{"compound": "cubic Co2 Rh1 Sn1", "space_group": "F-43m", "method": "DFT-r2SCAN", "maximum local moment m_max [μB]": 1.91, "net magnetization [T]": 0.73, "unsigned degree of spin polarisation at EF [%]": 49, "energy of the lowest non-ferromagnetic order relative to the ferromagnetic state [meV per magnetic atom]": 72}